β-Si3N4(0001) with 6.0 NH2 and 6.0 NH per nm², band of the Si-N stretch of NH2 bonded to Si (mixed with the motion of the slab's own bonds; 4 modes per cell) at the reacting site before the step Ru(chd)(CO)3 → Ru(chd)(CO)2* + CO (chd = 1,3-cyclohexadiene), 1.5 nm² cell | PBEsol (remark: not checked against measurements) | infrared intensity (per cell, field normal to the surface): 68 km/mol
clean Si(001)-(2×1) surface, band of the scissor of SiH2 bonded to C and Si (one mode per cell) at the reacting site after the step SiH3CH3(g) → SiH2CH3* + H* (at the two atoms of one dimer (bare Si and bare Si)), cell area 2.4 nm² | r²SCAN+rVV10 (remark: not checked against measurements; the product may have lower forms) | infrared intensity (per cell, field normal to the surface): 0.3 km/mol